Computed values

formula & symmetry & system & theory & result & measured \\
\hline
chalcopyrite AgInSe2 & I-42d & +1% biaxial strain in the (110) plane & HSE & strain normal to the (110) plane -0.956 % & - \\
chalcopyrite CdSiP$_2$ & - & - & r²SCAN & lattice constant a 5.694 Å; lattice constant c 10.48 Å; density 3.957 g/cm³; mean distance to the nearest neighbour 2.334 Å & a = 5.678, c = 10.423 Å (tetragonal), density = 4 g/cm³ (chalcopyrite) \\
ordered InAl$_{0.5}$Ga$_{0.5}$BP$_3$ & P1 & - & HSE & computed band gap 1.23 eV & - \\
ordered Ga$_{0.25}$Al$_{0.75}$N & Amm2 & -0.5% isotropic strain within the (001) plane & GGA-PBEsol & volume 10.7 Å³ per atom & - \\